Simulation summary

gallium arsenide GaAs, N$_{As}$-Ga$_{As}$, charge -2, Cs symmetry, local vibrational mode: the 2nd highest of 3
functional: r²SCAN
harmonic wavenumber shift Δν for ¹⁵N-for-¹⁴N substitution at the defect's nitrogen atom: -14.3 1/cm

hafnium zirconium oxide HfZrO$_{4}$ (Pc), H$_{i}$-Ti$_{Hf}$, polar orthorhombic phase, Hf and Zr in alternate (001) planes, charge 0, C1 symmetry, local vibrational mode: the 2nd highest of 3, a bend or wag of H across its bond to O
functional: r²SCAN
¹⁶O → ¹⁸O isotope shift of the harmonic frequency for an O atom 0.97 Å from the defect H atom: -1.0 1/cm

cubic Y$_{2}$O$_{3}$ (Ia$\bar{3}$), Si$_{Y}$-Ge$_{Y}$, charge +2, C1 symmetry, local vibrational mode: the 3rd highest of 4 found about its light atoms
functional: r²SCAN
remark: its lab check passed, but had no case like this
harmonic vibrational frequency shift on substituting ³⁰Si for the defect's ²⁸Si: -10.6 1/cm
¹⁶O → ¹⁸O isotope shift of the harmonic frequency for an O atom 1.69 Å from the defect Si atom: -15.9 1/cm

hexagonal La$_{2}$O$_{3}$, N$_{O}$-Al$_{La}$, charge -1, at a 4-fold site of O, C1 but nearly Cs symmetry, local vibrational mode: the 2nd highest of 4, mainly a stretch of O-Al
functional: r²SCAN
remark: its lab check passed, but had no case like this
¹⁶O → ¹⁸O isotope shift of the harmonic frequency for an O atom 1.82 Å from the defect Al atom: -18.6 1/cm

aluminum arsenide AlAs, O$_{As}$-O$_{As}$, charge +2, C2v symmetry, local vibrational mode: the 8th highest of 10 found about its light atoms, in a phonon gap
functional: r²SCAN
remark: its lab check passed, but had no case like this; further local modes may be missing
¹⁶O → ¹⁸O isotope shift of the harmonic frequency (both defect O atoms substituted): -1.8 1/cm

wurtzite GaN (P63mc), interstitial N next to interstitial N, charge 0, C1 symmetry, local vibrational mode: the 5th highest of 7 found about its light atoms, shared by the defect's N and N, in a phonon gap
functional: r²SCAN
remark: its lab check passed, but had no case like this
harmonic isotopic shift on replacing both ¹⁴N atoms of the defect with ¹⁵N: -8.8 1/cm
harmonic wavenumber shift on replacing a nearby ¹⁴N with ¹⁵N: -5.7 1/cm